When CN in Pnnm ((010) plane strained biaxially by +2.4%) is calculated with MACE-MPA-0 (machine-learned potential), the energy relative to the unstrained cell is 17.93 meV/atom and the mean in-plane stress, positive in tension is 18.57 GPa. When ordered Cd0.5Zn0.5S in R3m (+4.5% [0001]/[11-20] shear strain) is calculated with optB88-vdW, the energy relative to the unstrained cell is 2.505 meV/atom and the shear stress is 0.781 GPa. When Sn4S5 in I4/m ((110) plane strained biaxially by -1.2%) is calculated with PET-OMAD-S (machine-learned potential), the energy relative to the unstrained cell is 2.061 meV/atom and the mean in-plane stress, positive in tension is -1.171 GPa. When diamond (C) (-1% uniaxial deformation along [110]) is calculated with r2SCAN meta-GGA, the energy relative to the unstrained cell is 2.253 meV/atom and the uniaxial stress, positive in tension is -12.28 GPa. When ordered Mg0.5Zn0.5O in I4_1/amd (-2.4% strain along [001], no Poisson relaxation) is calculated with DFT (PBEsol), the energy relative to the unstrained cell is 5.264 meV/atom and the uniaxial stress, positive in tension is -7.299 GPa. When Ge3Si in Pmma (+3% biaxial strain in the (010) plane) is calculated with PET-MAD-S 1.6 (machine-learned potential), the energy relative to the unstrained cell is 18.17 meV/atom and the mean in-plane stress, positive in tension is 4.199 GPa. When Ga2AlPAs2 in P3m1 (under biaxial strain of +1.5% in the (0001) plane, other dimensions fixed) is calculated with OFR2, the energy relative to the unstrained cell is 5.518 meV/atom and the mean in-plane stress, positive in tension is 2.528 GPa. When InAl2NAs2 in Imm2 ((100) plane strained biaxially by -2.25%) is calculated with PET-OMat-S (machine-learned potential), the energy relative to the unstrained cell is 10.97 meV/atom and the mean in-plane stress, positive in tension is -3.879 GPa. When Cd2Zn2S3Te in R3m ((0001) plane strained biaxially by -1%) is calculated with SG4, the energy relative to the unstrained cell is 1.697 meV/atom and the mean in-plane stress, positive in tension is -0.989 GPa. When Rb2CaCl2I2 in I4/mmm ((001) plane strained biaxially by +2%) is calculated with r2SCAN meta-GGA, the energy relative to the unstrained cell is 4.426 meV/atom and the mean in-plane stress, positive in tension is 0.877 GPa. We ran r²SCAN+D3(BJ) on HfSnPtSe6 in R3 (-1.2% biaxial strain in the (0001) plane) and found that its energy relative to the unstrained cell is 2.758 meV/atom and its mean in-plane stress, positive in tension is -1.494 GPa. When BaAgAuF6 in C2 (+2.25% [001]/[010] shear strain) is calculated with r2SCAN meta-GGA, the energy relative to the unstrained cell is 0.031 meV/atom and the shear stress is 0.027 GPa. When Y2CN2O2 in P-3m1 (+6.75% shear strain between [11-20] and [1-100]) is calculated with DFT (PBEsol), the energy relative to the unstrained cell is 9.362 meV/atom and the shear stress is 3.223 GPa. We ran rev-vdW-DF2 on ordered InSe0.5S0.5 in Cm (-2% uniaxial deformation along [010]) and found that its energy relative to the unstrained cell is 1.733 meV/atom and its uniaxial stress, positive in tension is -1.083 GPa. We ran SCAN on α-PbO2 (-1% uniaxial deformation along [100]) and found that its energy relative to the unstrained cell is 0.361 meV/atom and its uniaxial stress, positive in tension is -0.850 GPa. We ran r2SCAN meta-GGA on Ca3Al2Te6 in R3 (under biaxial strain of -3% in the (0001) plane, other dimensions fixed) and found that its energy relative to the unstrained cell is 13.20 meV/atom and its mean in-plane stress, positive in tension is -1.977 GPa. We ran PBEsol+D3 on wurtzite AlN (+4.5% [1-100]/[11-20] shear strain) and found that its energy relative to the unstrained cell is 7.989 meV/atom and its shear stress is 5.456 GPa. We ran MACE-MPA-0 (machine-learned potential) on TaMn4Ru in F-43m (+1% biaxial strain in the (111) plane) and found that its energy relative to the unstrained cell is 1.366 meV/atom and its mean in-plane stress, positive in tension is 2.771 GPa. When RbNaZnS2 in C2/c (+1.8% shear strain between [010] and [100]) is calculated with DFT-LDA, the energy relative to the unstrained cell is 0.372 meV/atom and the shear stress is 0.285 GPa. We ran PET-OMAD-S (machine-learned potential) on MgCdSSe in R3m ((0001) plane strained biaxially by -1.5%) and found that its energy relative to the unstrained cell is 3.083 meV/atom and its mean in-plane stress, positive in tension is -1.338 GPa. We ran vdW-DF-cx on 2H-WS2 in P63/mmc (+0.75% uniaxial strain along [11-20]) and found that its energy relative to the unstrained cell is 0.714 meV/atom and its uniaxial stress, positive in tension is 1.703 GPa. When CsAuCdSe2 in Cmme ((001) plane strained biaxially by -0.75%) is calculated with DFT (PBEsol), the energy relative to the unstrained cell is 0.261 meV/atom and the mean in-plane stress, positive in tension is -0.188 GPa. When CaCu2SiS4 in I-42m (+1.6% uniaxial deformation along [100]) is calculated with optPBE-vdW, the energy relative to the unstrained cell is 0.644 meV/atom and the uniaxial stress, positive in tension is 0.634 GPa. When Ga3NAs2 in I-4m2 (+1.5% biaxial strain in the (001) plane) is calculated with r2SCAN meta-GGA, the energy relative to the unstrained cell is 4.039 meV/atom and the mean in-plane stress, positive in tension is 2.282 GPa. When MgMnC2O6 in R-3 (-1.5% biaxial strain in the (10-10) plane) is calculated with PET-OMat-S (machine-learned potential), the energy relative to the unstrained cell is 2.643 meV/atom and the mean in-plane stress, positive in tension is -2.825 GPa. When RbKAlF5 in Pmmm (+3% shear strain between [010] and [100]) is calculated with DFT (PBEsol), the energy relative to the unstrained cell is 0.532 meV/atom and the shear stress is 0.336 GPa. We ran r2SCAN meta-GGA on Mg4ZnS2Se3 in Imm2 ((001) plane strained biaxially by +0.75%) and found that its energy relative to the unstrained cell is 0.460 meV/atom and its mean in-plane stress, positive in tension is 0.404 GPa. We ran PET-OMAD-S+D3(BJ) (machine-learned potential) on AgAuCl4 in C2/c (+2% biaxial strain in the (001) plane, other dimensions held) and found that its energy relative to the unstrained cell is 2.417 meV/atom and its mean in-plane stress, positive in tension is 0.794 GPa. When ordered Sn0.25Si0.75 in Pmma (-3% uniaxial deformation along [001]) is calculated with GFN1-xTB (tight binding), the energy relative to the unstrained cell is 4.035 meV/atom and the uniaxial stress, positive in tension is -1.810 GPa. We ran vdW-DF3-opt1 on ordered Mg0.75Hg0.25S in Cmmm (+3.6% [100]/[010] shear strain) and found that its energy relative to the unstrained cell is 3.147 meV/atom and its shear stress is 1.516 GPa. We ran rMS-RPBEl on YAlO3 in Pnma (+2.4% uniaxial deformation along [100]) and found that its energy relative to the unstrained cell is 4.160 meV/atom and its uniaxial stress, positive in tension is 5.307 GPa. When Cd4Hg2S3TeSe2 in Cm ((001) plane strained biaxially by -3.6%) is calculated with SevenNet-0 (machine-learned potential), the energy relative to the unstrained cell is 16.11 meV/atom and the mean in-plane stress, positive in tension is -2.443 GPa.